## cubic yttrium hydride oxide (F-43m)
r2SCAN+D4 results
crystallographic density Dx: 4.82 g cm⁻³
formation energy with respect to competing phases: -29 meV/atom

## LaNiGa2 (Cmcm)
r²SCAN results
crystallographic density Dx: 7.09 g cm⁻³
formation energy with respect to competing phases: 8 meV/atom
cohesive energy of the solid: 4.23 eV per atom
DOS at the Fermi level: 0.76 per eV per atom

## HfTiNi2P2 (Pmn21)
r²SCAN results
crystallographic density Dx: 8.61 g cm⁻³
formation energy with respect to competing phases: 32 meV/atom
cohesive energy of the solid: 5.63 eV per atom
DOS at the Fermi level: 0.51 per eV per atom

## Pt5Ga (P-62m)
r²SCAN results
crystallographic density Dx: 19.09 g cm⁻³
cohesive energy of the solid: 5.42 eV per atom
DOS at the Fermi level: 0.872 per eV per atom